compound & space group & case & method & remark & highest phonon wavenumber at q = 0 (without LO–TO splitting) [cm^-1] & lab value \\
\hline
Si-II & - & - & MACE-MPA-0 (machine-learned potential) & without LO-TO splitting & 256 & Si (Fd-3m): highest zone-centre phonon 523 cm⁻¹ (298 K, Raman scattering) \\
Al$_{2}$NP & R3m & - & PET-OMat-S+D3(BJ) (machine-learned potential) & without LO-TO splitting & 651 & - \\
Hg$_{5}$Se$_{2}$Te$_{3}$ & R3m & - & PET-MAD-S 1.6 (machine-learned potential) & without LO-TO splitting & 168 & - \\
B32 LiGa & - & - & PBEsol & without LO-TO splitting & 368 & - \\
SO$_{3}$ & R$\bar{3}$c & - & PBE & without LO-TO splitting & 703 & - \\
PbO & Pmn2$_{1}$ & -1.6% (010) biaxial strain & rev-vdW-DF2 & without LO-TO splitting & 408 & - \\
Zn$_{2}$HgS$_{2}$Se & Cm & - & MACE-MPA-0 (machine-learned potential) & without LO-TO splitting & 290 & - \\
CaSrSn$_{2}$O$_{6}$ & I$\bar{4}$2m & - & PBE & without LO-TO splitting & 716 & - \\
BaGaGeH & P3m1 & - & PBE+D3 & without LO-TO splitting & 1104 & - \\
PbSi9 & I-4 & - & PBE & without LO-TO splitting & 486 & - \\
SnPtS4 & P2/m & - & PET-OMat-S+D3(BJ) (machine-learned potential) & without LO-TO splitting & 336 & - \\
CdZnF$_{4}$ & Cmmm & at a pressure of 9 GPa & PBEsol & without LO-TO splitting & 552 & - \\